Within DFT-r2SCAN, an O atom (bonded to 2 Ga and 1 Zn; 2.99 Å from the defect) at an O vacancy holding one H (charge +1; as H on metal; the missing O was bonded to 1 Ga and 3 Zn; nearest metals Ga at 1.7 Å, Zn at 2.0 Å, Zn at 2.3 Å, Zn at 2.6 Å and Ga at 3.8 Å) in underdense amorphous InGaZnO$_{4}$ of density 4.75 g/cm³ (remark: such values missed their lab check; a learned potential made the glass) is found to have a quadrupole coupling C_Q of ¹⁷O of 3.76 MHz and a field-gradient asymmetry η of 0.62.